Computed values

[PBEsol] cubic ordered Ta0.5Nb0.5Co2 (F-43m, no. 216) (remark: doubtful: the average over energy may be far from the value at the Fermi level itself, and can even change the other way): spin polarization around the Fermi energy = -6.26 %
[PBEsol] tetragonal Co2CaAs2 (I4/mmm, no. 139), point defect Ge(As), 25% Ge doping (remark: doubtful: the average over energy may be far from the value at the Fermi level itself, and can even change the other way): spin polarization around the Fermi energy = 11.97 %
[RPBE] L11 CuNi (R-3m, no. 166), (11-20) slab, d_slab = 7.4 Å (remark: doubtful): spin polarization around the Fermi energy = -53.69 %, largest local spin magnetic moment μ_spin = 0.557 μB
[PBEsol] orthorhombic CuCoO4 (Cmmm, no. 65), (100) slab, d_slab = 6.0 Å (remark: doubtful): spin polarization around the Fermi energy = -38.43 %
[PBEsol] tetragonal Al3CoPtRu (P4mm, no. 99), point defect Ni(Ru), 1/4 substitution (remark: doubtful: the average over energy may be far from the value at the Fermi level itself, and can even change the other way): spin polarization around the Fermi energy = 3.96 %
[LDA] trigonal FeCrS2 (P-3m1, no. 164) (remark: doubtful: the average over energy may be far from the value at the Fermi level itself, and can even change the other way): spin polarization around the Fermi energy = -38.90 %
[PBE] trigonal Cr2CN (P-3m1, no. 164): spin polarization around the Fermi energy = 40.53 %
[PBEsol] half-Heusler NiMnSb (F-43m), (110) surface, 4.2 Å film (remark: doubtful: the average over energy may be far from the value at the Fermi level itself, and can even change the other way): spin polarization around the Fermi energy = 58.47 %
[PBE] B2 FeRh (Pm-3m), Mn substituting for Fe, 25% Mn: spin polarization around the Fermi energy = -35.37 %, total magnetization of the cell = 17.68 μB, largest local spin magnetic moment μ_spin = 3.704 μB
[PBEsol] hexagonal FeNi (P-6m2, no. 187), (11-20) slab, d_slab = 6.2 Å (remark: doubtful): spin polarization around the Fermi energy = -67.00 %
[LDA (VWN)] TiAu2, (001) film, about 13 Å thick, with Hg for the outermost Au (remark: doubtful): spin polarization around the Fermi energy = 0.78 %